Computed values

A neutral Cu-on-B antisite in CuB2SnO6 (P-1) (30-atom cell, from the pure elements) was studied in vdW-DF-cx (remark: doubtful: it includes the strain energy of another functional's geometry), where its defect formation enthalpy ΔH_f equals 7.0 eV.
Within DFT-PBEsol, V_Ni (q = 0) in Pt3Ni (P-6m2) (36-atom cell, Pt-rich) is found to have a defect formation enthalpy ΔH_f of 1.1 eV.
Within r²SCAN+rVV10, V_Se (q = 0) in MgAg2TiSe4 (I-4) (32-atom cell, from the pure elements) is found to have a defect formation enthalpy ΔH_f of 3.0 eV.
Within SCAN+rVV10, V_Se (q = 0) (site 1 of 4) in NaCr5Se8 (C2/m) (28-atom cell, from the pure elements) (remark: doubtful: it includes the strain energy of another functional's geometry) is found to have a defect formation enthalpy ΔH_f of 2.8 eV.
Within DFT-r2SCAN, Sc_Al (q = 0) in Sc3PtGa2Al3 (P-62m) (27-atom cell, from the pure elements) is found to have a defect formation enthalpy ΔH_f of 1.2 eV.
A neutral Se vacancy (next to 4 In and 2 Sn) in InSn3Se4 (P4/mmm) (32-atom cell, from the pure elements) was studied in DFT-r2SCAN, where its defect formation enthalpy ΔH_f equals 1.6 eV.
Within DFT-r2SCAN, v_Pt (q = 0) in V6PtGa (Pm-3) (32-atom cell, from the pure elements) is found to have a defect formation enthalpy ΔH_f of 5.3 eV.
Within PET-OMat-S (machine-learned potential), V_Ga (q = 0) (next to 1 N) in InGa2N2As (P3m1) (24-atom cell, from the pure elements) is found to have a defect formation enthalpy ΔH_f of 1.4 eV.